Calculated properties

ScBi2AlO6 (P-6m2, #187)
functional: DFT-r2SCAN
hole mass (harmonic mean over directions): 1.438 m_e
shear modulus (Hill average): 48.60 GPa
Young's modulus (Hill average): 132.4 GPa
elastic constant C11: 195.9 GPa
elastic constant C12: 142.7 GPa

NbW3S8 (Cmcm, #63)
functional: r²SCAN+SOC
remark: doubtful
density of states within about 0.4 eV of the Fermi level: 0.231 states/eV per atom